Calculated properties

bare W(110), reaction HfCp(NMe2)3 → C11H22HfN3* + H* (by C-H scission; HfCp(NMe2)3 = (cyclopentadienyl)tris(dimethylamido)hafnium) at a full inhibitor layer of methanesulfonic acid (bound by MeSO3H → CH3SO3* + ½ H2; 6.1 per nm²), 1.48 nm² cell, gas at 10 Pa; transition-state theory on optB88-vdW//r2SCAN+rVV10 (remark: not checked against measurements; an inhibitor lifts off the surface, over an unknown barrier; an unconfirmed saddle; includes a rearrangement of the surface; the inhibitors move aside, over an unknown barrier; with estimated vibrations); Arrhenius activation energy of the reaction from the adsorbed state at 250 °C: 1.13 eV; decadic logarithm of the rate coefficient in s⁻¹ for reaction out of the adsorbed state at 250 °C: -2.7; decadic logarithm of the reaction probability per incident molecule at 250 °C: -13.1
bare Ru(0001), reaction Ru(EtCp)2 → C14H17Ru* + H* (by C-H scission; Ru(EtCp)2 = bis(ethylcyclopentadienyl)ruthenium) at a full inhibitor layer of methanesulfonic acid (bound by MeSO3H → CH3SO3* + ½ H2; 5.7 per nm²), less one molecule per cell,, 1.57 nm² cell, gas at 10 Pa; transition-state theory on rev-vdW-DF2//r2SCAN+rVV10 (remark: not checked against measurements; with estimated vibrations); Arrhenius activation energy of the reaction from the adsorbed state at 250 °C: 1.28 eV; decadic logarithm of the rate coefficient in s⁻¹ for reaction out of the adsorbed state at 250 °C: 0.5; decadic logarithm of the reaction probability per incident molecule at 250 °C: -12.3
amorphous SiO2 with 4.1×10¹⁴ OH/cm², reaction [C2H3O2]* + HfCp2Me2 → Me* + [C2H3O2]Hf(C5H5)2Me (HfCp2Me2 = bis(cyclopentadienyl)dimethylhafnium) at a full inhibitor layer of acetic acid (bound by AcOH + OH* → C2H3O2* + H2O; 3.4 per nm²), 1.45 nm² surface unit cell, gas-phase pressure of 10 Pa; transition-state theory on optB88-vdW//r2SCAN+rVV10 (remark: not checked against measurements; a higher saddle may lie on the way; an unconfirmed saddle; one patch of a glass that a learned potential made; the slab has a lower form; with estimated vibrations); Arrhenius activation energy of the reaction from the adsorbed state at 250 °C: 1.14 eV; decadic logarithm of the rate coefficient in s⁻¹ for reaction out of the adsorbed state at 250 °C: 1.0; log10 kr (reverse reaction, kr in s⁻¹) at 250 °C: -7.0; decadic logarithm of the reaction probability per incident molecule at 250 °C: -8.1
β-phase Si3N4(0001) covered by 6.0 OH and 6.0 NH per nm², reaction O-H* + MoCl5 → O-MoCl4* + HCl at a full inhibitor layer of (dimethylamino)trimethylsilane (bound by SiMe3(NMe2) + H* → SiC3H9* + C2H7N; 2.0 per nm²), less one molecule per cell,, 1.50 nm² surface unit cell, gas-phase pressure of 10 Pa; transition-state theory on HSE06-D3(BJ)//r2SCAN+rVV10 (remark: not checked against measurements; from a constrained structure, not a true saddle; the slab has a lower form; with estimated vibrations); Arrhenius activation energy of the reaction from the adsorbed state at 400 °C: 1.32 eV; decadic logarithm of the rate coefficient in s⁻¹ for reaction out of the adsorbed state at 400 °C: 3.3; log10 kr (reverse reaction, kr in s⁻¹) at 400 °C: 5.5; decadic logarithm of the reaction probability per incident molecule at 400 °C: -3.3
clean (110) facet of Mo, reaction [C4H9O3P]H* + Hf(NMe2)4 → [C4H9O3P]Hf(NMe2)3* + HNMe2 (Hf(NMe2)4 = tetrakis(dimethylamido)hafnium) at a full inhibitor layer of butylphosphonic acid (bound by BuPO3H2 → PC4H10O3* + ½ H2; 5.9 per nm²), less one molecule per cell,, 1.54 nm² surface unit cell, gas-phase pressure of 10 Pa; transition-state theory on rev-vdW-DF2//r2SCAN+rVV10 (remark: not checked against measurements; a structure isn't fully relaxed; from a constrained structure, not a true saddle; the reference layer relaxed to a lower form; with estimated vibrations); Arrhenius activation energy of the reaction from the adsorbed state at 250 °C: 4.02 eV; decadic logarithm of the rate coefficient in s⁻¹ for reaction out of the adsorbed state at 250 °C: -29.6; decadic logarithm of the reaction probability per incident molecule at 250 °C: -45.1
unpassivated a-Al2O3 slab without adsorbates, reaction Ru(EtCp)2 → Ru(EtCp)* + EtCp* (Ru(EtCp)2 = bis(ethylcyclopentadienyl)ruthenium), 1.11 nm² surface unit cell, gas-phase pressure of 10 Pa; transition-state theory on HSE06-D3(BJ)//r2SCAN+rVV10 (remark: r2SCAN+rVV10 missed its lab check on sticking probabilities; includes a rearrangement of the surface; one patch of a glass that a learned potential made; the saddle covers only part of the step); Arrhenius activation energy of the reaction from the adsorbed state at 250 °C: 2.24 eV; decadic logarithm of the rate coefficient in s⁻¹ for reaction out of the adsorbed state at 250 °C: -7.8; lg(rf / s⁻¹) per site, reverse reaction excluded, T = 250 °C: -7.8
amorphous HfO2 with 6.7 OH per nm², reaction O-H* + Ru(PhEt)(Et-chd) → O-Ru(PhEt)(Et-chd·H)* (Ru(PhEt)(Et-chd) = (1-ethyl-1,4-cyclohexadiene)(ethylbenzene)ruthenium), 1.19 nm² cell, gas at 10 Pa; transition-state theory on optB88-vdW//r2SCAN+rVV10 (remark: r2SCAN+rVV10 missed its lab check on sticking probabilities; a lower path may exist; a structure isn't fully relaxed; crowded by its periodic images; one patch of a glass that a learned potential made); Arrhenius activation energy of the reaction from the adsorbed state at 250 °C: 1.36 eV; decadic logarithm of the rate coefficient in s⁻¹ for reaction out of the adsorbed state at 250 °C: -0.9; log10 kr (reverse reaction, kr in s⁻¹) at 250 °C: 5.3; lg(rf / s⁻¹) per site, reverse reaction excluded, T = 250 °C: -1.9
TiN(100) (clean surface), reaction [C5H4N]* + Ru(PhEt)(Et-chd) → [C5H4N]Ru(PhEt)* + Et-chd (Ru(PhEt)(Et-chd) = (1-ethyl-1,4-cyclohexadiene)(ethylbenzene)ruthenium) at a full inhibitor layer of pyridine (bound by pyridine → C5H4N* + ½ H2; 4.5 per nm²), 1.78 nm² surface unit cell, gas-phase pressure of 10 Pa; transition-state theory on rev-vdW-DF2//r2SCAN+rVV10 (remark: not checked against measurements; from a constrained structure, not a true saddle; its electronic state is in doubt; with estimated vibrations); Arrhenius activation energy of the reaction from the adsorbed state at 250 °C: 6.20 eV; decadic logarithm of the rate coefficient in s⁻¹ for reaction out of the adsorbed state at 250 °C: -45.9
amorphous Si2N2O with 1.7 NH2, 3.4 OH and 3.4 NH per nm², reaction O-H* + MoOCl4 → O-MoOCl3* + HCl, 1.18 nm² cell, gas at 10 Pa; transition-state theory on optB88-vdW//r2SCAN+rVV10 (remark: r2SCAN+rVV10 missed its lab check on sticking probabilities; its edge-sharing tetrahedra may be unusually reactive; one patch of a glass that a learned potential made; the slab has a lower form); Arrhenius activation energy of the reaction from the adsorbed state at 250 °C: 0.32 eV; decadic logarithm of the rate coefficient in s⁻¹ for reaction out of the adsorbed state at 250 °C: 8.5; decadic logarithm of the reaction probability per incident molecule at 250 °C: 0.0
bare Cu(111), reaction [C2H5S]* + Ru(tmm)(CO)3 → [C2H5S]Ru(tmm)(CO)2* + CO (Ru(tmm)(CO)3 = tricarbonyl(trimethylenemethane)ruthenium) at a full inhibitor layer of ethanethiol (bound by EtSH → C2H5S* + ½ H2; 6.1 per nm²), less one molecule per cell,, 1.48 nm² cell, gas at 10 Pa; transition-state theory on optB88-vdW//r2SCAN+rVV10 (remark: not checked against measurements; from a constrained structure, not a true saddle; with estimated vibrations); Arrhenius activation energy of the reaction from the adsorbed state at 250 °C: 1.95 eV; decadic logarithm of the rate coefficient in s⁻¹ for reaction out of the adsorbed state at 250 °C: -5.7; log10 kr (reverse reaction, kr in s⁻¹) at 250 °C: 7.5; decadic logarithm of the reaction probability per incident molecule at 250 °C: -17.7